Calculated properties

| formula | symmetry | system | expt. | functional | remark | theoretical band gap E$_g$ [eV] |
|---|---|---|---|---|---|---|
| SnZnSSe | #160 | - | - | DFT-LDA | - | 0.21 |
| ordered W$_{0.5}$Mo$_{0.5}$ | #166 | under 12 GPa | - | WC | - | 0.00 |
| GeBi2Te4 | R-3m | at 4.5 GPa | GeBi2Te4 (R-3m) at ambient pressure: band gap = 0.18 eV | HSE06 hybrid DFT | - | 0.58 |
| barium metaplumbate (BaPbO$_3$) | #74 | (001) plane strained biaxially by +2.4% | - | HSE06@PBE | doubtful: the step to a band edge, which was taken from another method's bands, may not hold here | 0.34 |
| Br$_2$Cl$_3$F$_3$ | #8 | (001) plane strained biaxially by +2.25% | - | HSE06@PBE | - | 3.07 |
| TaSSe | #160 | - | TaSSe (phase not stated): band gap = 0 eV (a metal, no gap) | DFT-LDA | - | 0.00 |
| AuAg | #187 | - | - | GGA-PBEsol | - | 0.00 |
| zinc sulfide (ZnS) | #186 | +3% biaxial strain in (0001), no Poisson relaxation | unstrained ZnS (β (cubic)): band gap = 3.6 eV (direct) | GGA-PBEsol | - | 1.75 |